First-principles data

compound & space group & functional & shear modulus G [GPa] & Young's modulus (Y) [GPa] \\
\hline
ReW4Si10 & #71 & r2SCAN & 191 & 452 \\
AlGaS3 & #62 & r²SCAN+rVV10 & 28 & 69 \\
TiSc2C2 & #164 & r2SCAN & 66 & 166 \\
Ac2Pb2O7 & #4 & r²SCAN+rVV10 & 47 & 125 \\
AgNi2CoO6 & C2/m & r²SCAN+U+rVV10 & 40 & 106 \\
Mg20BaB32 & #191 & r2SCAN & 87 & 204 \\
MnFe2VSb(PO4)6 & R3 & r²SCAN+U & 43 & 103 \\
CrAlSr2O5 & #46 & r2SCAN & 75 & 189 \\